First-principles data

Si dangling bond (backed by two Si and one Ge) with added H near the interface of HfO2/SiO2 on Si0.5Ge0.5(001) strained to Si, 0.6 Å from interface 1 into the Si0.5Ge0.5, whose upper (001) face abuts SiO2 by HSE06 (remark: one site in one model; a lower structure may be missing; this method missed its lab check) -> binding energy (positive if bound) relative to interstitial H 6.7 Å into the Si0.5Ge0.5 (Fermi level at mid-gap of Si0.5Ge0.5) 2.52 eV, binding energy (positive if bound) relative to interstitial H 6.7 Å into the Si0.5Ge0.5 (Fermi level at the CBM of Si0.5Ge0.5) 1.78 eV